Computed values

aqueous acid–base equilibrium [PtCl(OH)3(H2O)2] ⇌ H⁺ + [PtCl(OH)4(H2O)]⁻; ωB97M-V/SMD//B3LYP-D4 with 12 explicit outer waters (remark: this method missed its lab check; the method's mean absolute error on like measurements is 1.6 log units); dissociation constant (pKa, 25 °C): 6.1; ΔG°_rxn(25 °C): 35.1 kJ mol⁻¹